DFT results

silicon (110), monolayer hydrogen-terminated (one H per top Si atom), after 0.8 H per nm² are replaced by iodine, 1.25 nm² cell; r2SCAN+rVV10 (remark: from a provisional projection); ⟨ICOHP⟩ of I–Si bonds, added I bound to 1 Si: -5.08 eV; ⟨ICOBI⟩(I–Si), added I, CN_Si = 1: 0.91